First-principles data

formula & space group & system & method & remark & result \\
\hline
BSe & - & sheet, 2L, θ = 180°, Se-over-hollow registry & rVV10 & doubtful: the cell may not be fully relaxed & VBM depth below vacuum 5.50 eV \\
SbGaSe₂Te & R3m & - & HSE06+D3 & - & calculated VBM–CBM gap 0.39 eV \\
kotulskite (PdTe) & P6₃/mmc & - & PBEsol+SOC & - & mean density of states in a window of roughly ±0.4 eV centred on EF 0.537 states/eV per atom \\
AlInSe2 & Pmmn & 2 + 2 superlattice & r2SCAN & - & mean interatomic distance between aluminum and its 6 nearest neighbouring atoms 2.607 Å \\
lanthanum lutetium oxide (LaLuO₃) & P2/m & SL with (m, n) = (1, 1) & r2SCAN & - & hole effective mass (harmonic mean over directions) 1.798 m₀ \\
delafossite CuAlO₂ & R3̄m & - & SCAN+rVV10 & - & calculated VBM–CBM gap 2.21 eV \\
intermetallic Ni₃Li & Pm3̄m & - & LDA & doubtful & V/N 9.8 Å3/atom \\
CaMnSbH & P4/nmm & - & SCAN+rVV10 & not the ground state; doubtful: it includes the strain energy of another functional's geometry & formation energy from the elements -0.49 eV per atom \\
Cs2Au2TeSe & Amm2 & 1 + 1 superlattice & LDA & - & hole effective mass (harmonic mean over directions) 0.705 m₀ \\
magnesium zinc sulfide (MgZnS₂) & P3m1 & SL with (m, n) = (2, 2) & PBEsol & - & hole effective mass (harmonic mean over directions) 0.536 m₀; GH 23.36 GPa; Hill Young's modulus EH 62.77 GPa; Poisson's ratio νH in the Hill approximation 0.344; longitudinal sound velocity vl (polycrystalline) 5.658 km/s; isotropic aggregate VS 2.761 km/s \\
intermetallic WPd₄ & I4/m & - & PET-OMAD-S (machine-learned potential) & - & incompressibility 234 GPa \\
AuInGeSe2S2 & P-4 & 2 + 2 superlattice & MS0 & doubtful: it includes the strain energy of another functional's geometry & formation energy from the elements -0.28 eV per atom \\
HgGeSb₂ & I4̄2d & - & r2SCAN & - & length of lattice vector a 6.379 Å; c-axis length 12.40 Å; density 6.802 g/cm^3; avg. NN distance rNN 2.706 Å; mean interatomic distance between antimony and its 4 nearest neighbouring atoms 2.738 Å \\
intermetallic CrFeIr₂ & Pmm2 & SL with (m, n) = (1, 1) & TM & - & mean density of states in a window of roughly ±0.4 eV centred on EF 0.936 states/eV per atom \\
Mn₂Co₄SiGe & P4/nmm & SL with (m, n) = (2, 2) & PBEsol & - & total magnetic moment per atom 1.25 μ_B/atom \\
BaAu2AlGa & Pmm2 & 1 + 1 superlattice & PBEsol & - & formation energy from the elements -0.61 eV per atom \\
intermetallic Pd₃Cd & P6₃/mmc & - & r2SCAN & - & V/N 15.9 Å3/atom \\
BaPt2Ag2Au & Cccm & - & SOGGA11 & - & mean density of states in a window of roughly ±0.4 eV centred on EF 0.356 states/eV per atom \\
Ir₂Sn₂SeS & P1̄ & SL with (m, n) = (4, 4) & r2SCAN & - & hole effective mass (harmonic mean over directions) 0.377 m₀ \\
intermetallic NaSrHgBi & F4̄3m & - & HSE06 & - & formation energy from the elements -0.67 eV per atom \\
intermetallic Ir₂GaSn & P6̄m2 & - & PBEsol & - & V/N 17.7 Å3/atom \\
Cu₂CrSbTe₄ & R3̄m & SL with (m, n) = (1, 1) & LDA & - & total magnetic moment per atom 0.38 μ_B/atom \\
barium calcium sulfide (Ba₃Ca₃S₅) & Cm & SL with (m, n) = (1, 1) & PET-OMAD-S (machine-learned potential) & - & Debye temperature from elastic constants 291.7 K \\
intermetallic Ti₂Au & I4/mmm & - & PBEsol & - & elastic stiffness coefficient c33 176.7 GPa; elastic stiffness coefficient c44 98.50 GPa; Poisson's ratio νH in the Hill approximation 0.337; longitudinal sound velocity vl (polycrystalline) 4.773 km/s; isotropic aggregate VS 2.365 km/s; Debye temperature from elastic constants 310.0 K \\